Crystal  Case  Method  Remark  Greatest recoil energy of any of the slab's H atoms [eV]
rearranged form of amorphous Si3N4 with NH2 and NH  one impact of a neutral 25 eV Cl atom, incident along the normal, on a line that passes 1.12 Å from N 4.2 Å below the top and 0.41 Å from Si 5.2 Å below the top, slab at 0 K  r2SCAN molecular dynamics  one trajectory, not a mean; a learned potential made the glass  0.39